At the r2SCAN with a full core hole level, an O atom (neighbours Ga at 1.83 Å (which has 4 O), Ga at 1.92 Å (4 O), Ga at 1.96 Å (5 O), Zn at 2.39 Å (5 O); 3.71 Å from the defect) at an O vacancy (charge +2; the missing O was bonded to 3 Ga; nearest metals Ga at 1.9 Å, Ga at 2.6 Å, Ga at 2.8 Å, Ga at 3.0 Å and Ga at 3.0 Å) in a-GaZnO (Ga:Zn = 5:1) (broadening of 1 eV, energy axis shifted so the ZnO peak matches experiment) (remark: not checked against measurements; a learned potential made the glass; includes a lasting rearrangement of the glass) shows an O K-edge σ_abs at peak 1 of 4 of 0.95 Mb, an oxygen K-edge photoabsorption cross section at peak 2 of 4 of 1.25 Mb, an oxygen K-edge X-ray absorption cross section at peak 3 of 4 of 1.02 Mb and a cross section at the 4th of 4 maxima in the O K-edge XANES of 0.38 Mb.

At the PBEsol on HSE06 geometries level, the N(O)–In(Hf) pair in baddeleyite-type HfO₂ (charge +1, spin 1/2, on the O site with 3 Hf at a mean 2.08 Å, about C1 symmetry, nucleus: N with 1 O at 1.39 Å and 2 Hf at 2.14 to 2.25 Å, part of the defect and with the most spin) shows an isotropic hyperfine parameter A_iso of ¹⁴N of 21.6 MHz, an axial part b of the ¹⁴N hyperfine interaction (A∥ = a_iso + 2b) of 35.9 MHz, an e²Qq/h (¹⁴N) of -6.62 MHz and a local spin population from Voronoi analysis of 0.704 electrons.

According to HSE06, a near-interface H_i at the GaN(1-100)/SiO₂ interface (depth of 3.3 Å in amorphous SiO₂ from interface 1, 1 O neighbor(s) in charge state +1, 1 Si neighbor(s) in charge state -1) (remark: one site in one model; a metastable level; this method missed its lab check) has a 0/-1 CTL relative to the GaN VBM of 1.61 eV, an Ec − E(0/-1), GaN of 1.61 eV, a (0/-1) charge transition level above the a-SiO₂ VBM of 2.60 eV and a trap depth below the conduction band of amorphous SiO₂, 0/-1 transition of 4.87 eV.

According to rev-vdW-DF2, the band of the Si-H stretch of SiH bonded to three Si (one mode per cell) beside the reacting site before the step SiH3CH3(g) → SiH2CH3* + H* (at two bonded surface atoms (bare Si and bare Si)) on otherwise H-saturated Si(110) surface (slab model with a cell area of 1.3 nm²) has a harmonic frequency ω of 2082 cm^-1.

At the optB88-vdW//rev-vdW-DF2 level, the reaction Ru(MeCp)2* → Ru(cyclo[C(CH2)CHCHCHCH])(MeCp)* + H* on Ru(0001) precovered with 10.1 H per nm² (periodic surface cell of 1.59 square nanometres) (remark: the same calculation in rev-vdW-DF2 missed its lab check on clean surfaces' barriers; the search may have missed a lower arrangement of the layer) shows a transition-state energy relative to the adsorbed reactant of 0.66 eV and a change in transition-state energy from the clean surface, with both energies relative to the gas of 0.27 eV.

At the harmonic transition-state theory on optB88-vdW//rev-vdW-DF2 level, the SiCl₃N(CH₃)₂* → N(CH₃)₂* + SiCl₃* step on the Ni/Si-terminated NiSi(010) slab (bulk axes ordered b < a < c) (remark: the same calculation in rev-vdW-DF2 missed its lab check on barriers; a lower path, on which other bonds change too, may exist; only an estimate, as no saddle converged) shows a log10 of the rate constant of the forward reaction in s⁻¹ at 200 °C of 7.4, a log10 of the rate constant of the forward reaction in s⁻¹ at 300 °C of 8.0, a log10 of the rate constant of the forward reaction in s⁻¹ at 400 °C of 8.5, a log10 kb (s⁻¹ per site, unit coverages) at 300 °C of 0.5 and a common logarithm of the reaction probability per molecule striking the surface from the gas at 300 °C of -2.7.

According to HSE06 on r2SCAN geometries, a Ga atom (bonded to 4 O; 3.16 Å from the defect) at an O vacancy (charge 0; the missing O was bonded to 2 In, 1 Ga and 1 Zn; nearest metals Ga at 1.4 Å, In at 2.0 Å, In at 2.2 Å, Zn at 2.6 Å and Ga at 3.2 Å) in amorphous In-Ga-Zn oxide (In:Ga:Zn = 3:1:1) (remark: such values missed their lab check; a learned potential made the glass; it may ionize in a larger cell) has a ⁷¹Ga C_Q of -12.9 MHz.

According to ωB97X-D3(BJ), gaseous NbF5(OMe2) (name: (dimethyl ether)pentafluoroniobium) has a shortest central atom–ligand distance d(Nb–F) of 1.836 Å, a longest Nb–F distance from the central atom to a ligand of 1.877 Å, a Nb–O distance of 2.254 Å, a minimum F-Nb-F angle of 88 deg, a largest F–Nb–F bond angle of 163 deg and a F-Nb-O bond angle (min.) of 81 deg.

According to r²SCAN, an O atom (bonded to 1 In and 2 Ga at 1.84 to 2.12 Å) in amorphous In-Ga oxide (In:Ga = 3:1) (defect-free, quenched sample 8) (remark: such values missed their lab check; a learned potential made the glass) has a ¹⁷O C_Q of -5.60 MHz and a quadrupolar asymmetry of 0.77.

According to PBEsol on rescaled r2SCAN geometries, a free-standing (001) slab, 1.17 nm thick, of TaAs in I4₁md (8 atomic layers thick, inequivalent surfaces, Ta-terminated top covered by an ordered hydrogen overlayer at 8.4 atoms nm⁻², T = 300 K, current ∥ the more conductive in-plane ⟨100⟩ axis) (remark: not checked against measurements; for the clean film: a lower magnetic state may have been missed) has a ballistic conductance normalised by that of the bare film for the same transport direction of 1.02.

At the harmonic transition-state theory on optB88-vdW//rev-vdW-DF2 level, the reaction SiH2Cl2* → SiH2Cl* + Cl* on Ni-terminated δ-Ni2Si(100) (axes b < a < c) precovered with 22.9 Ni per nm² (1.05 nm² cell) (remark: the same calculation in rev-vdW-DF2 missed its lab check on clean surfaces' barriers; an adsorbed state may be short-lived; it may split as it lands; the path may rise further; only an estimate, as no saddle converged; further bonds break past the saddle) shows a log10 of the rate constant of the forward reaction in s⁻¹ at 200 °C of 12.0, a log10 of the rate constant of the forward reaction in s⁻¹ at 300 °C of 12.0 and a log10 of the rate constant of the forward reaction in s⁻¹ at 400 °C of 12.1.

According to HSE06 on r2SCAN+rVV10 geometries, tetragonal (P42/nmc) Hf0.5Zr0.5O2 with Al on 12.5% of the cation sites and compensating vacancies on 3.12% of the O sites (clamped to the polar phase's (001) plane at -2% biaxial strain, in its own lowest orientation, one quasi-random Hf14Zr14Al4O62 cell) (remark: the same calculation in r2SCAN+rVV10 missed its lab check; the tetragonal cell is distorted, and is tetragonal only on average) has a total energy referenced to the monoclinic film of 22.1 meV per formula unit.

According to r2SCAN+rVV10, a CoAl(110)/FE-ZrO₂(001) (Pca2_1)/CoAl(110) junction at zero bias (short circuit) (sharp-interface monodomain model, 8 cation planes, CoAl (CsCl prototype) strained to the film's in-plane cell, cubic fluorite reference for P) (remark: not checked against measurements; the electrode is strained by up to 6.5%; sensitive to spin) has an Ez in the film (+z along the out-of-plane polarization) of 6.4 MV/cm.

According to r²SCAN, V₂AlC in P6₃/mmc (MAX phase, tensile loading along [2-1-10] under uniaxial-stress conditions) (remark: run without spin, though a magnetic state lies lower at the highest stress) has a strain energy at 15% tensile strain of 186.2 meV atom⁻¹ and a strain energy at 17.5% tensile strain of 239.2 meV atom⁻¹.

At the DD-PBE0 on HSE06 geometries level, the Sc(Hf)–C(O) pair in HfZrO₄ in Pc (polar orthorhombic phase, Hf and Zr in alternate (001) planes, charge +2, spin 1/2, on the O site with 1 Hf and 2 Zr at a mean 2.11 Å, about C1 symmetry, nucleus: Zr with 7 O at 2.09 to 2.26 Å, 3.21 Å from the atom with the most spin) (remark: the sign means little, as η is near 1) shows a ⁹¹Zr nuclear quadrupole coupling constant (NQCC) of 20.9 MHz.

According to DD-PBE0 on HSE06 geometries, the Si(La)–F(O) pair in A-La₂O₃ (charge +1, spin 1/2, on the O site with 6 La at a mean 2.73 Å, about C1 symmetry, nucleus: La with 6 O at 2.33 to 2.83 Å and 1 F at 2.73 Å, with the most spin) (remark: this charge is never the stable one; the cell is far too small for this state) has a local spin population from Voronoi analysis of 0.147 electrons.

At the rev-vdW-DF2//r2SCAN+rVV10 level, the reaction NH3(g) → NH2* + H* (dissociative adsorption) at the two atoms of one dimer (bare As and bare As) on clean GaAs(001)-c(4×4)β (the dimer is the middle one of its block, 1.28 nm² cell) (remark: r2SCAN+rVV10 missed its lab check on barriers) shows an activation barrier relative to the adsorbed state of 2.23 eV and an ETS − E(separated reactants) of 1.98 eV.

According to ωB97M-V//r2SCAN+rVV10, the ligand transfer F* + SiH2Cl2 → Cl* + SiH2FCl, which hands Cl to a top Al atom (originally bonded to 3 O and 3 F) on fluorinated α-Al₂O₃ (0001) surface with an F coverage of 15.3 nm⁻² (in-plane supercell area: 1.37 nm2) (remark: not checked against measurements; a surface atom is also pulled from its site; the product has a lower form) has a reaction energy from the separated reactants to the separated products of 2.30 eV and an E_des of the gaseous product of 0.61 eV.

At the r2SCAN on r2SCAN+rVV10 geometries level, one He atom in amorphous SiOₓ with x = 1.5 (modelled as Si44O66) (at one cell's bottleneck, in a ring of 8 Si and 7 O atoms, centred 1.93 Å from the nearest atom of the undisturbed glass, closest contact He to O 2.25 Å) (remark: not checked against measurements; the glass is a bond-switching model) shows an energy barrier for permeation from the gas phase to the highest saddle point on the most favourable path through the glass of 0.53 eV and a diffusion activation energy ED (maximum along the most favourable pathway through the glass, measured from the most stable site) of 0.53 eV.

According to HSE06, interstitial carbon near the interface between nitrided SiO₂ and 4H-SiC(11-20) (0.1 Å into amorphous SiO₂ from interface 2, bonded to 1 H + 1 N + 1 Si at charge +2 and to 1 O + 2 Si at charge -2) (remark: one site in one model; its rebonding leaves an atom further out short of a bond) has a total spin magnetisation in charge state -2 of 0.00 μ_B, a shortest interatomic distance from the C atom to a bonded neighbour, O, charge state -2 of 1.464 Å and an intrinsic atomic orbital (IAO) partial charge of C in charge state -2 of -0.80 e.

According to ωB97M-V//r2SCAN+rVV10, CoCp2 adsorbed on bare β-Ga2O3(010) (adsorbed without dissociation, 0.73/nm²) (remark: not checked against measurements; the surface is metastable, as it has a lower form; at best metastable, as a reacted form is lower in r2SCAN+rVV10) has an E_ads (negative for stable adsorption) of -1.36 eV.

According to rev-vdW-DF2, the reaction SiCl4* → SiCl3* + Cl* on Si-terminated MnP-type RhSi(011) (axes b < a < c) precovered with 3.8 CH2CHCH2 per nm² (periodic surface cell of 1.58 square nanometres) (remark: this method missed its lab check on clean surfaces' barriers; the layer rearranges into a lower form than its reference; counts from the reactant's rearranged layer; the top may be too high, as its layer is in a higher form than the reactant's; the barrier may be too low, as DFT didn't follow the whole path) has a transition-state energy relative to the adsorbed reactant of 2.02 eV.

According to binary-encounter-Bethe (BEB) theory on G0W0 levels//ωB97X-D3(BJ), gaseous TaOBr2 (name: dibromooxotantalum) (remark: not checked against measurements) has a total electron-impact ionization cross section at 70 eV of 14.1 Å², a total electron-impact ionization cross section at 100 eV of 13.5 Å², a total electron-impact ionization cross section at 200 eV of 10.5 Å², a total electron-impact ionization cross section at 500 eV of 6.10 Å² and a total electron-impact ionization cross section at 1000 eV of 3.68 Å².

At the PBE0-D3(BJ)//ωB97X-D3(BJ) level, the gas-phase ion-pair formation e⁻ + Ni(allyl)(hfac) → Ni(allyl)⁺ + hfac⁻ + e⁻ (hfac: hexafluoroacetylacetonato) (remark: not checked against measurements) shows a thermodynamic threshold (T = 0 K) of 7.61 eV.

According to harmonic transition-state theory on rev-vdW-DF2, H elimination from adsorbed Si₂H₆ to adsorbed SiH₃SiH₂ on Si-terminated PtSi(011) (lattice axes b < a < c) carrying 5.1 F/nm² (periodic surface cell of 1.58 square nanometres) (remark: this method missed its lab check on clean surfaces' barriers; any barrier to entering the layer is left out) has a log10 of the reactive uptake coefficient at 300 °C, excluding site blocking by the layer of -3.4.

According to RPBE//r2SCAN+rVV10, the reaction Pd(OCH3)* + Cl* + CH3OH(g) → Pd(OCH3)2* + HCl(g) at a top Pd atom (originally bonded to 4 Cl) on α-PdCl2(110) (1.55 nm² cell) (remark: not checked against measurements) has a reaction energy of the ligand's uptake of 0.80 eV.

According to harmonic transition-state theory on optB88-vdW//rev-vdW-DF2, the reaction Cu(cyclo[CCHCHCHCH])* → Cu* + cyclo[CCHCHCHCH]* on Al/Cu-terminated η2-CuAl(001) (axes b < c < a) (remark: the same calculation in rev-vdW-DF2 missed its lab check on barriers) has a log10 of the rate constant of the forward reaction in s⁻¹ at 200 °C of 8.9, a log10 of the rate constant of the forward reaction in s⁻¹ at 300 °C of 9.6, a log10 of the rate constant of the forward reaction in s⁻¹ at 400 °C of 10.0 and a log10 kb (s⁻¹ per site, unit coverages) at 300 °C of 8.3.

At the HSE06 on r2SCAN geometries level, an In atom (bonded to 6 O; 3.31 Å from the defect) at an O vacancy holding one H (charge +1; as H on metal; the missing O was bonded to 1 In and 2 Ga; nearest metals Ga at 1.8 Å, Ga at 2.0 Å, In at 2.6 Å, In at 3.3 Å and In at 3.3 Å) in a-InGaO (In:Ga = 2:1) (remark: such values missed their lab check, which had only other elements; a learned potential made the glass) shows a ¹¹⁵In quadrupole coupling C_Q (eQV_zz/h) of 125 MHz.

At the HSE06 on r2SCAN+rVV10 geometries level, layered hexagonal ZnO with La donors on 12.5% of the cation sublattice and compensating metal-site vacancies on 6.25% of it, flat layers imposed (cell and ions relaxed to zero stress, single Zn₃₉La₆O₄₈ SQS cell) (remark: not checked against measurements) shows an energy difference from the wurtzite phase, E − E_wurtzite of 156.7 meV per formula unit.

According to r2SCAN+rVV10, ZrN(100), bare before modification, with each of 2.4 N per nm² replaced by 3 F (in-plane supercell area: 0.84 nm2) has a surface work function of 4.83 eV and a Φ(modified) − Φ(unmodified) of 2.54 eV.

According to LAK with a full core hole on r2SCAN geometries, an O atom (neighbours Ga at 1.87 Å (which has 4 O), Ga at 2.06 Å (5 O), In at 2.12 Å (6 O)) in a-InGaO (In:Ga = 1:5) (quenched sample no. 4, free of defects, convolved with a 1 eV broadening function, energies calibrated on the observed peak of ZnO) (remark: not checked against measurements; a learned potential made the glass) has an O K-edge σ_abs at peak 1 of 3 of 1.13 Mb, an oxygen K-edge photoabsorption cross section at peak 2 of 3 of 0.63 Mb and an oxygen K-edge X-ray absorption cross section at peak 3 of 3 of 0.75 Mb.

At the rev-vdW-DF2 level, SiH3SiH2SiH2 adsorbed on Si-terminated tetragonal WSi2(112) precovered with 4.8 CH3 per nm² (1.24 nm² cell) shows a shortest Si–W bond length between adsorbate and surface of 2.63 Å, a shortest Si-Si bond length at the adsorbate/surface interface of 2.81 Å, a longest Si-H bond length in the adsorbate of 1.51 Å and a longest Si–Si bond in the adsorbed species of 2.37 Å.